Computed values

Calculations on AgAu2Pd5 (Cmmm) with rVV10 (remark: doubtful: it includes the strain energy of another functional's geometry) yield a ΔE_mix vs. Cmmm Pd5Ag3 and Cmmm Pd5Au3 of -10.22 meV/atom.